Simulation summary

Q: What does r2SCAN+rVV10 give for a 6-atom Ag cluster on hydroxylated monoclinic HfO2(-111), with 2.3 terminal OH and 2.3 bridging OH per nm² (lowest heaped or upright form)?
A: The d_min(Ag-Ag) in the cluster is 2.65 Å, the shortest adsorbate–O(surface) distance is 2.31 Å, the Σq_Bader over the cluster atoms is 0.12 e, the Hirshfeld net spin population N↑ − N↓ of the cluster is 0.0 Bohr magnetons and the adhesion energy of the cluster to the support, without cluster relaxation energy (positive = attractive) is 3.31 eV.